Simulation summary

formula; case; method; remark; activation barrier from the adsorbed reactant [eV]
the reaction CH3C(CH3)CHC(CH3)CH3* → Hdmpd* + H* on Ru(0001); Hdmpd: 2,4-dimethyl-1,3-pentadiene; r2SCAN+rVV10//rev-vdW-DF2; the same calculation in rev-vdW-DF2 missed its lab check; 0.43
B-transfer step from adsorbed BOH to the Mo(110) surface, BOH* → OH* + B*; -; rev-vdW-DF2; this method missed its lab check; 1.37